Calculated properties

[DFT (r2SCAN)] LaCu2Zn2 (space group I4/mmm), neutral Zn-on-La antisite, 25-atom cell, from the pure elements: defect formation enthalpy ΔH_f = 2.65 eV
[r2SCAN+D3(BJ)] PtSSe (space group C2/m): a-axis lattice constant = 21.91 Å, b-axis length = 3.632 Å, c lattice constant = 6.290 Å
[DFT-PBEsol] Sc3RhPt3 (space group R-3), Au substituting for Rh (14-fold site), 1 in 4: density of states within about 0.4 eV of the Fermi energy = 0.516 states/eV per atom
[hybrid DFT (HSE06)] Cs2OsO2Cl4 (space group I4/mmm), (100) surface, 7.2 Å film: computed E_g = 3.44 eV
[r2SCAN+SOC] CaMgLaAg (space group P4mm), Cd substituting for Mg, 1 in 8: density of states within about 0.4 eV of the Fermi energy = 0.805 states/eV per atom
[MACE-MPA-0 (machine-learned potential)] Be3Zn2CdSe3Te3 (space group P31m): bulk elastic modulus = 58 GPa
[DFT (r2SCAN)] FeRh2Al3 (space group P4/mmm), (101) slab, 8.3 Å film (remark: doubtful: it includes the strain energy of another functional's geometry): γ_surf = 2.52 J m-2
[r2SCAN+rVV10] Ag4Mn3Te8 (space group R-3m), aluminum incorporated on the manganese sublattice (AlMn), 1 in 6 (remark: doubtful: it includes the strain energy of another functional's geometry): substitution energy = -0.02 eV
[DFT-PBEsol] Zr3C2S (space group P63/mmc), silicon incorporated on the carbon sublattice (SiC), 1 in 16: density of states within about 0.4 eV of the Fermi energy = 0.220 states/eV per atom
[r2SCAN+D3(BJ)] Zr3GeO (space group Cmcm), (110) slab, 6.7 Å film: density of states within about 0.2 eV of the Fermi energy = 0.801 states/eV per atom
[DFT (LDA)] Sb6Se4Te5 (space group C2/m), 2D form, 2 layers: E_vac − E_VBM = 4.89 eV
[MACE-MPA-0 (machine-learned potential)] A15 Nb3Ir, rhenium incorporated on the niobium sublattice (ReNb), 1 in 24: substitution energy = 0.54 eV
[DFT (r2SCAN)] AlNbO4 (space group F-43m), neutral niobium vacancy (VNb), 24-atom cell, from the pure elements: defect formation enthalpy ΔH_f = 20.28 eV
[N12] Y5AuSe4 (space group I4/m), (100) slab, 18.1 Å film: vacuum work function = 2.55 eV
[hybrid DFT (HSE06)] BaPd2SnSb (space group P21/m), (010) slab, 7.0 Å film: vacuum work function = 3.56 eV
[DFT (r2SCAN)] MgPtCu4 (space group F-43m), silver incorporated on the magnesium sublattice (AgMg), 1 in 4: a-axis lattice constant = 6.792 Å, doped-site bond distance d_avg, averaged over the 16 nearest neighbours = 2.858 Å, relative change in volume per atom = -0.114 %